Calculated properties

| Crystal | Symmetry | Functional | Result |
|---|---|---|---|
| TiWC | #31 | r²SCAN | D_calc 10.81 g/cc; average nearest-neighbor distance ⟨dNN⟩ 2.096 angstrom; lattice parameter a 2.961 angstrom; unit-cell parameter b 5.327 angstrom; unit-cell edge length c 4.745 angstrom; average nearest-neighbor distance at the 3-coordinate W site 2.122 angstrom |
| Mg2AlGa3O8 | R-3m | HSE06 | D_calc 4.840 g/cc; average nearest-neighbor distance ⟨dNN⟩ 1.947 angstrom; lattice parameter a 5.867 angstrom; unit-cell edge length c 14.25 angstrom; Al–neighbour distance averaged over the 6 closest atoms 1.932 angstrom; Ga–neighbour distance averaged over the 6 closest atoms 1.989 angstrom |
| NbRu2Cu | #123 | r²SCAN | D_calc 10.64 g/cc; average nearest-neighbor distance ⟨dNN⟩ 2.673 angstrom; lattice parameter a 3.931 angstrom; unit-cell edge length c 3.623 angstrom; average nearest-neighbor distance at the 12-coordinate Ru site 2.708 angstrom |
| SrMgSe4 | #23 | r²SCAN | D_calc 4.545 g/cc; average nearest-neighbor distance ⟨dNN⟩ 2.570 angstrom; lattice parameter a 5.448 angstrom; unit-cell parameter b 7.169 angstrom; unit-cell edge length c 8.005 angstrom; mean radius of the first coordination shell around the selenium site 2.413 angstrom |
| InBi2O4Br | P4/mmm | r²SCAN | D_calc 8.310 g/cc; average nearest-neighbor distance ⟨dNN⟩ 2.389 angstrom; lattice parameter a 3.823 angstrom; unit-cell edge length c 9.251 angstrom; average nearest-neighbor distance at the 4-coordinate Bi site 2.219 angstrom |
| Mg2SeTe | #166 | r²SCAN | D_calc 4.551 g/cc; average nearest-neighbor distance ⟨dNN⟩ 2.825 angstrom; lattice parameter a 4.037 angstrom; unit-cell edge length c 19.80 angstrom; minimum pair distance r_min around Mg sites 2.793 angstrom |
| Zr3Ti6CN2 | #12 | r²SCAN | D_calc 5.406 g/cc; average nearest-neighbor distance ⟨dNN⟩ 2.127 angstrom; lattice parameter a 7.710 angstrom; unit-cell parameter b 8.573 angstrom; unit-cell edge length c 5.599 angstrom; lattice angle β of the conventional cell 94.10 deg |
| CuGaAl | I4mm | r²SCAN | D_calc 6.154 g/cc; average nearest-neighbor distance ⟨dNN⟩ 2.613 angstrom; lattice parameter a 2.761 angstrom; unit-cell edge length c 11.34 angstrom; minimum pair distance r_min around Cu sites 2.581 angstrom |
| HfTiMnNi | #99 | r²SCAN | D_calc 9.806 g/cc; average nearest-neighbor distance ⟨dNN⟩ 2.620 angstrom; lattice parameter a 3.085 angstrom; unit-cell edge length c 6.049 angstrom; average nearest-neighbor distance at the 14-coordinate Ni site 2.844 angstrom |
| LaGd3Y4Bi4 | C2/m | PBEsol | D_calc 8.695 g/cc; average nearest-neighbor distance ⟨dNN⟩ 3.139 angstrom; lattice parameter a 6.287 angstrom; unit-cell parameter b 17.42 angstrom; unit-cell edge length c 6.287 angstrom; lattice angle β of the conventional cell 90.71 deg |
| KTlBr2 | #123 | r²SCAN | D_calc 4.557 g/cc; average nearest-neighbor distance ⟨dNN⟩ 3.322 angstrom; K–neighbour distance averaged over the 6 closest atoms 3.324 angstrom; Tl–neighbour distance averaged over the 6 closest atoms 3.324 angstrom |
| Mn2IrB2 | Cmmm | r²SCAN | D_calc 10.68 g/cc; average nearest-neighbor distance ⟨dNN⟩ 2.059 angstrom; lattice parameter a 2.973 angstrom; unit-cell parameter b 10.95 angstrom; unit-cell edge length c 3.093 angstrom; average nearest-neighbor distance at the 2-coordinate Ir site 2.248 angstrom |